Calculated properties

At the HSE06 level, a N dopant on an O site (NO) in alpha-Ga2O3 (remark: this charge state isn't settled) shows a nearest-neighbor N-O distance (charge state +5) of 1.25 Å, a N off-site displacement, q = +5 of 1.61 Å, a nearest-neighbor N-Ga distance (charge state 0) of 1.94 Å, a N off-site displacement, q = 0 of 0.05 Å, a nearest-neighbor N-Ga distance (charge state -1) of 1.89 Å and a N off-site displacement, q = -1 of 0.05 Å. According to DD-RSH-CAM, interstitial N in wurtzite BeO [P63mc] (remark: this charge state isn't settled) has a nearest-neighbor N-O distance (charge state +3) of 1.06 Å, a nearest-neighbor N-O distance (charge state +2) of 1.11 Å, a nearest-neighbor N-O distance (charge state +1) of 1.21 Å, a nearest-neighbor N-O distance (charge state 0) of 1.31 Å, a nearest-neighbor N-O distance (charge state -1) of 1.38 Å and a nearest-neighbor N-Be distance (charge state -3) of 1.65 Å. According to DD-RSH-CAM, interstitial N (N_i) in polar orthorhombic ZrO2 has a nearest-neighbor N-O distance (charge state +3) of 1.38 Å, a nearest-neighbor N-O distance (charge state +1) of 1.38 Å, a nearest-neighbor N-O distance (charge state 0) of 1.31 Å, a nearest-neighbor N-O distance (charge state -1) of 1.43 Å and a nearest-neighbor N-Zr distance (charge state -3) of 2.04 Å. According to r2SCAN, interstitial N (N_i) in rutile TiO2 has a nearest-neighbor N-O distance (charge state +3) of 1.25 Å and a nearest-neighbor N-Ti distance (charge state -3) of 1.99 Å. At the r2SCAN level, a N dopant on an O site (NO) in cubic SrTiO3 [Pm-3m] shows a nearest-neighbor N-O distance (charge state +3) of 1.28 Å, a N off-site displacement, q = +3 of 0.34 Å, a nearest-neighbor N-O distance (charge state +2) of 1.36 Å and a N off-site displacement, q = +2 of 0.11 Å. According to r2SCAN, interstitial N in hexagonal La2O3 [P-3m1] has a nearest-neighbor N-O distance (charge state +3) of 1.29 Å, a nearest-neighbor N-O distance (charge state +2) of 1.38 Å, a nearest-neighbor N-O distance (charge state +1) of 1.26 Å, a nearest-neighbor N-O distance (charge state 0) of 1.34 Å and a nearest-neighbor N-O distance (charge state -1) of 1.40 Å. According to r2SCAN, interstitial N in HfZrO4 [P-1] (an ordered alloy) has a nearest-neighbor N-O distance (charge state +3) of 1.27 Å. According to HSE06, interstitial N (N_i) in C-type Dy2O3 has a nearest-neighbor N-O distance (charge state +3) of 1.26 Å, a nearest-neighbor N-O distance (charge state +2) of 1.35 Å, a nearest-neighbor N-O distance (charge state 0) of 1.35 Å and a nearest-neighbor N-O distance (charge state -1) of 1.48 Å. According to r2SCAN, interstitial N in HfO2 [P42/nmc] (remark: this charge state isn't settled) has a nearest-neighbor N-O distance (charge state +5) of 1.25 Å, a nearest-neighbor N-O distance (charge state +3) of 1.38 Å, a nearest-neighbor N-O distance (charge state 0) of 1.35 Å, a nearest-neighbor N-O distance (charge state -1) of 1.46 Å and a nearest-neighbor N-O distance (charge state -2) of 1.46 Å. According to HSE06, N on O's site in ceria (CeO2) [Fm-3m] (remark: this charge state isn't settled) has a nearest-neighbor N-O distance (charge state +5) of 1.26 Å, a N off-site displacement, q = +5 of 2.45 Å, a nearest-neighbor N-O distance (charge state +4) of 1.35 Å, a N off-site displacement, q = +4 of 2.44 Å, a nearest-neighbor N-O distance (charge state +2) of 1.33 Å and a N off-site displacement, q = +2 of 0.59 Å. At the DD-RSH-CAM level, a N dopant on an O site (NO) in α-TeO2 [P4_12_12] (remark: this charge state isn't settled) shows a nearest-neighbor N-O distance (charge state +5) of 1.19 Å, a N off-site displacement, q = +5 of 2.34 Å, a nearest-neighbor N-O distance (charge state +2) of 1.29 Å, a N off-site displacement, q = +2 of 0.31 Å, a nearest-neighbor N-Te distance (charge state -1) of 1.89 Å and a N off-site displacement, q = -1 of 0.24 Å.